Calculated properties

formula & space group & theory & remark & Pugh's ratio B/G & longitudinal speed of sound [km/s] & transverse speed of sound [km/s] & average speed of sound [km/s] & characteristic Debye temperature Θ [K] & κ$_{L}$,min [W/(m K)] \\
\hline
BaSrSn intermetallic & P$\bar{6}$2m & r2SCAN & metallic, and in good metals electrons carry most of the heat & 1.49 & 3.28 & 1.95 & 2.16 & 186 & 0.33 \\
lanthanum indium oxide (La$_{5}$In$_{3}$O) & I4/mcm & r2SCAN & metallic, and in good metals electrons carry most of the heat & 1.77 & 3.60 & 2.04 & 2.27 & 216 & 0.43 \\
Ca$_{3}$MgAl$_{8}$ intermetallic & R3m & r2SCAN & metallic, and in good metals electrons carry most of the heat & 1.68 & 6.77 & 3.90 & 4.33 & 470 & 1.1 \\
beta-Pd$_{3}$Nb & Pmmn & r2SCAN & metallic, and in good metals electrons carry most of the heat & 2.56 & 5.42 & 2.75 & 3.08 & 369 & 0.99 \\
La$_{5}$In intermetallic & Cmmm & r2SCAN & metallic, and in good metals electrons carry most of the heat & 1.68 & 2.77 & 1.59 & 1.77 & 163 & 0.32 \\
Bi3InMo2O12 & C2/c & r2SCAN & - & 1.84 & 3.97 & 2.23 & 2.48 & 304 & 0.80 \\
Mn2CoSi & I4/mmm & r2SCAN & metallic, and in good metals electrons carry most of the heat & 1.60 & 6.48 & 3.78 & 4.19 & 555 & 1.5 \\
La2NiZnGe4 & Amm2 & r2SCAN & metallic, and in good metals electrons carry most of the heat & 1.80 & 4.66 & 2.63 & 2.92 & 319 & 0.74 \\
vanadium ruthenium germanide (V$_{2}$Ru$_{3}$Ge) & Cmmm & r2SCAN & metallic, and in good metals electrons carry most of the heat & 2.08 & 6.50 & 3.52 & 3.93 & 492 & 1.3 \\
lanthanum rhodium arsenide (LaRh$_{4}$As$_{3}$) & P4/mmm & r2SCAN & metallic, and in good metals electrons carry most of the heat & 3.82 & 4.38 & 1.93 & 2.18 & 248 & 0.67 \\
AuNb$_{4}$GeC$_{2}$ & P$\bar{6}$m2 & r2SCAN & metallic, and in good metals electrons carry most of the heat & 2.75 & 5.60 & 2.77 & 3.11 & 378 & 1.0 \\
Rb2MnV2O7 & P42/mnm & r²SCAN+U & - & 2.32 & 4.19 & 2.20 & 2.46 & 278 & 0.69 \\